Calculated properties

[r²SCAN+rVV10] mono-Cl-terminated Si(100)-(2×1) (one Cl bonded to each dimer atom), etch step F(g) → F (on the site's own Si), with the surface's Si-Si (the named bond) parted (the first reaction of F• near the Si-Si back bond of (*Si)2SiCl2; once the site has reacted with 1 Cl2), 1.18 nm² cell (remark: includes the strain of a crowded layer; its electronic state is in doubt): ΔE_ZPE for the reaction, from isolated reactants to product = 0.07 eV
[r²SCAN+rVV10] Ge(111), with one H on each top Ge atom, etch step (*Ge)GeBr3 + H(g) → *Ge• + GeHBr3(g) (H• breaking the last Ge-Ge back bond), 1.25 nm² cell: zero-point energy correction to the reaction energy, from separated reactants to separated products = 0.20 eV
[r²SCAN+rVV10] otherwise clean Si(111)-2×2 with adatoms, reaction I* + H* → HI(g) (recombinative desorption) at an adatom and the nearest rest atom (Ge-I and Ge-H), 1.54 nm² cell: zero-point correction to ΔE_rxn, to the separated products = -0.10 eV
[r²SCAN+rVV10] bare Ta(110), reaction SiCl4 → SiCl3* + Cl* (dissociative adsorption), 1.23 nm² cell (remark: other bonds change too): change in zero-point energy from the separated reactants to the product = 0.00 eV
[r²SCAN+rVV10] α-AlF3(01-12) decorated with a single added AlF3 unit, ligand transfer F* + Ga(NMe2)3 → NMe2* + GaF(NMe2)2, which hands NMe2 to the added Al atom (originally bonded to 5 F), 1.92 nm² cell (remark: the product has a lower form): zero-point energy correction to the reaction energy, from separated reactants to separated products = -0.03 eV
[r²SCAN+rVV10] adsorbate-free In0.5Ga0.5As(110), etch step (*AsH)(*Cl)GaCl2 → the surface without it + GaCl3(g) (GaCl3 leaving; once the site has reacted with 3 HCl), 1.46 nm² cell (remark: the alloy is an ordered stand-in): ZPVE correction to the reaction energy with the products desorbed and separated = -0.03 eV
[r²SCAN+rVV10] OSG (SiCOH) with one methyl group per three Si atoms (modeled as Si30C10O55H30), reaction Si-O + H2S → Si-SH + H-O of one molecule with one Si-O bond, at one 1.62 Å bond picked as typical, with the attacked Si bonded to 4 O, and the leaving O to 2 Si at an angle of 137° to the bond (remark: the glass is a bond-switching model; the attacked bond doesn't fully break): zero-point vibrational energy correction to the reaction energy (isolated molecule and bare glass as reactants) = 0.16 eV
[r²SCAN+rVV10] (0001) surface of fluorinated α-Al2O3, 15.3 F atoms/nm², ligand transfer F* + SiCl4 → Cl* + SiFCl3, which hands Cl to a top Al atom (originally bonded to 3 O and 3 F; already with 2 Cl in place of as many F), 1.37 nm² cell (remark: a surface atom is also pulled from its site; the product has a lower form): zero-point energy correction to the reaction energy, from separated reactants to separated products = -0.03 eV
[r²SCAN+rVV10] α-cristobalite SiO2(101) with 4.9 single Si-OH groups per nm², reaction O-Co(C5H5)* + iPrOH → O-Co(OiPr)* + CpH (co-reactant's ligand exchange; following O-H* + CoCp2 → O-Co(C5H5)* + CpH; the grafted Co is bonded to one O and one OH of the surface), 1.63 nm² cell (remark: a second program differs on some of this step's energies; the reference surface isn't in its lowest form; the reference surface relaxed to a lower form): zero-point energy correction to the reaction energy from the separated reactants to the separated products = -0.04 eV
[r²SCAN+rVV10] Pd(111) with 3.8×10¹⁴ F/cm² on its terrace, etch step *PdF + *F → PdF2(g) (the Pd is an adatom, and takes F from the terrace), 1.05 nm² cell (remark: r2SCAN+rVV10's magnetism here may be an artefact; the open-shell product is less sure): ZPVE correction to the reaction energy to the isolated products = 0.00 eV
[r²SCAN+rVV10] MgSiO3 in the amorphous state, reaction Mg-O + H2 → Mg-H + H-O of one molecule with one Mg-O bond, at one 1.99 Å bond picked as typical, with the attacked Mg bonded to 5 O, and the leaving O to 1 Si and 2 Mg at angles of 121° and 145° to the bond (remark: a learned potential made the glass; other bonds change too; the attacked bond doesn't fully break): zero-point vibrational energy correction to the reaction energy (isolated molecule and bare glass as reactants) = 0.20 eV